| crystal | symmetry | system | functional | remark | result |
|---|---|---|---|---|---|
| bare Mo(110) slab | - | reaction OctPO3H2 → C8H18O3P* + H* (by O-H scission; OctPO3H2 = octylphosphonic acid), simulation cell cross-section 1.54 nm² | RPBE//r2SCAN+rVV10 | r2SCAN+rVV10 missed its lab check on barriers; crowded by its periodic images | activation barrier (from the adsorbed state) 0.24 eV; transition-state energy (relative to the separated reactants) 0.29 eV |
| the gas-phase dissociative electron attachment e⁻ + c-C4H8 → C4H7 (SMILES [CH]1CCC1) + H⁻ | - | parent molecule: cyclobutane | B2GP-PLYP-D3(BJ)//ωB97X-D3(BJ) | not checked against measurements | thermochemical threshold energy at 0 K 3.62 eV |
| the gas-phase reaction Si(OH)(OMe)3 → Si(OH)(OMe)2 + OMe | - | - | a collision-limit estimate on PBE0-D3(BJ) | not checked against measurements | log10 of an upper bound on the high-pressure rate constant in s⁻¹ (200 °C) -34.1; log10 of an upper bound on the high-pressure rate constant in s⁻¹ (300 °C) -24.7; log10 of an upper bound on the high-pressure rate constant in s⁻¹ (400 °C) -18.2 |
| gas-phase reaction La(NEt2)3 + NH3 → La(NH2)(NEt2)2 + HNEt2 | - | - | r2SCAN-D4//PBE0-D3(BJ) | not checked against measurements; the saddle lies below the separated products; the reactants first form a complex; the barrier from the reactants' complex may be much higher | activation enthalpy at 298 K (one step, from separated reactants) -43.5 kJ/mol |
| GaAl7N8 | Cm | Ti interstitial defect (Ti_i), atomically ordered alloy | DFT (r2SCAN) | this charge state isn't settled | distance from the Ti atom to its nearest neighbour, N (charge +1) 2.09 Å |
| oxygen vacancy in amorphous gallium–zinc oxide (Ga:Zn atomic ratio 1:5) | - | sample #4, 150 atoms | r2SCAN + transition-state theory | a learned potential made the glass; not checked against measurements | activation energy of the defect's diffusivity (charge +2, 100 to 400 °C) 1.24 eV; log10 of the diffusivity's Arrhenius prefactor in cm²/s (charge +2, 100 to 400 °C) -1.1 |
| amorphous In-Ga-Zn-O (In:Ga:Zn = 4:2:3) | - | In atom (bonded to 5 O at 2.05 to 2.25 Å) (the lower in coupling of 2 such), defect-free, melt-quenched sample 6 | r2SCAN with semicore states | such values missed their lab check, which had only other elements; a learned potential made the glass | quadrupole coupling C_Q of ¹¹⁵In 158 MHz |
| the reaction Al(N(CH3)2)I* → Al(N(CH3)2)* + I* on Al-terminated Al3Ti(110) | - | - | harmonic transition-state theory on r2SCAN+rVV10//rev-vdW-DF2 | the same calculation in rev-vdW-DF2 missed its lab check on barriers | log10 of the forward rate constant in s⁻¹ (200 °C) 0.5; log10 of the forward rate constant in s⁻¹ (300 °C) 2.6; log10 of the forward rate constant in s⁻¹ (400 °C) 4.1; log10 of the backward rate constant in s⁻¹ (300 °C, per site at unit coverages) 9.7 |
| fourth transition state in the aqueous cleavage of the Ti-O bond of TiF3-OTi(OH)3 (a cluster model of TiO2) by HF2⁻ | - | 3 further explicit waters, etchant at 1 mol/L, a path on which the metal first binds the new group; at this point: Ti-O breaks | B3LYP-D4/C-PCM | - | Ti-O distance (bond to the leaving group) 3.220 Å; magnitude of the imaginary frequency 39 cm-1 |
| dicobalt hexacarbonyl tert-butylacetylene adsorbed on β-Si3N4(0001) with 6.0 F and 6.0 NH per nm² | - | coverage 0.67 per nm², intact | r2SCAN+rVV10 | - | net Bader charge on the adsorbate 0.02 e; vacuum level shift on adsorption 0.11 eV |
| reaction in water of the OH⁻ anion with the silicon nitride model compound Si(NH2)3-N(SiH3)2 to break the Si–N bond | - | 1 M etchant, 3 more waters treated explicitly, associative channel | r2SCAN-D4/SMD//B3LYP-D4 | this method missed its lab check; the change with temperature is unreliable; ωB97M-V's Si-N barriers are far below those from measured etch rates | log10 of the Eyring rate per bond in s⁻¹ (80 °C, 1 mol/L of etchant) 2.6 |
| gaseous SeOCl2⁺ | - | doublet, cation of: dichlorooxoselenium | ωB97X-D3(BJ) | - | zero-point energy 0.135 eV |